With r2SCAN+D3(BJ)-ATM, we obtain for phosphorus substituting for oxygen (site 2 of 4) in Lu2TaNbO8 (space group P2) (1 in 16) (remark: doubtful: it includes the strain energy of another functional's geometry) a ΔE_sub of 8.01 eV. With PBEsol, we obtain for indium substituting for mercury in CdHgTe2 (space group R3m) (1 in 7) (remark: doubtful: it includes the strain energy of another functional's geometry) a ΔE_sub of 0.00 eV. With PBEsol, we obtain for Zr substituting for Hf in Ti2HfCN2 (space group P3m1) (1 in 4) a ΔE_sub of 0.25 eV. Calculations on a substitutional arsenic dopant in a sheet of elemental phosphorus (under +0.8% of biaxial strain in its plane, 1 in 32) with PBEsol (remark: doubtful: it includes the strain energy of another functional's geometry) yield a ΔE_sub of 0.19 eV. Calculations on germanium substituting for scandium in ScGa2AlN4 (space group P-42m) (1 in 4) with PBEsol yield a ΔE_sub of 3.55 eV. Calculations on phosphorus substituting for selenium (next to 3 Mo) in SnMoSe4 (space group P-6m2) (1 in 16) with PET-OMat-S (machine-learned potential) (remark: doubtful: it includes the strain energy of another functional's geometry) yield a ΔE_sub of 1.15 eV. With PBE+D3(BJ), we obtain for silicon substituting for nitrogen in wurtzite boron nitride (1 in 18) (remark: doubtful: it includes the strain energy of another functional's geometry) a ΔE_sub of 10.91 eV. With PBEsol, we obtain for zinc substituting for gallium (site 2 of 2) in InGa2Al3P6 (space group Cm) (1 in 6) (remark: doubtful) a ΔE_sub of 0.92 eV. With PBEsol, we obtain for Mo substituting for Hf in HfAl3 (space group C2/m) (1 in 8) a ΔE_sub of 1.11 eV. Calculations on lithium substituting for gold in AuCu3Sn4 (space group C2/m) (1 in 4) with PBE yield a ΔE_sub of 0.18 eV. Calculations on cadmium substituting for indium (site 3 of 3) in ScIn3O6 (space group R3) (1 in 12) with LDA yield a ΔE_sub of 3.18 eV. Calculations on selenium substituting for tellurium in Cd3HgTe4 (space group P-43m) (1 in 16) with PBE (remark: doubtful: it includes the strain energy of another functional's geometry) yield a ΔE_sub of -0.34 eV. Calculations on gallium substituting for tin in SnSi3 (space group P-4m2) (1 in 8) with revPBE yield a ΔE_sub of -0.13 eV. With PBEsol, we obtain for nickel substituting for cobalt in V3Co (space group Pm-3n) (1 in 8) a ΔE_sub of 0.16 eV. With LDA, we obtain for O substituting for N (site 1 of 2) in β-Si3N4 (space group P63/m) (1 in 24) (remark: doubtful: it includes the strain energy of another functional's geometry) a ΔE_sub of 0.98 eV. Calculations on chlorine substituting for sulfur (site 3 of 3) in WMo3S3Te5 (space group P1) (1 in 6) with r2SCAN+rVV10 yield a ΔE_sub of 1.02 eV. With PBEsol, we obtain for Hf substituting for Zr in ZrOs2 (space group P63/mmc) (1 in 12) a ΔE_sub of 0.01 eV. Calculations on Hg substituting for Al in CsAlO2 (space group I41/amd) (under -1% of biaxial strain in the (001) plane, 1 in 8) with PBEsol (remark: doubtful) yield a ΔE_sub of 9.18 eV. With PBE, we obtain for cobalt substituting for iron in CrFeO3 (space group R-3) (1 in 8) a ΔE_sub of 0.84 eV. With PBE+D3(BJ), we obtain for cadmium substituting for gallium (site 1 of 2) in ε-gallium(II) selenide (1 in 16) a ΔE_sub of 1.09 eV. With LDA, we obtain for tellurium substituting for sulfur in HfSSe (space group P21/m) (1 in 8) (remark: doubtful: it includes the strain energy of another functional's geometry) a ΔE_sub of 1.64 eV. With PBE+D3(BJ), we obtain for antimony substituting for tantalum in TaMoS2Se2 (space group P3m1) (1 in 4) a ΔE_sub of 4.18 eV. Calculations on silver substituting for silicon in stishovite (silicon dioxide) (1 in 8) with SevenNet-l3i5 (machine-learned potential) yield a ΔE_sub of 10.66 eV. With PBEsol, we obtain for Li substituting for Pb (site 6 of 6) in Pb6SSe3Te2 (space group P3m1) (1 in 18) a ΔE_sub of -0.40 eV.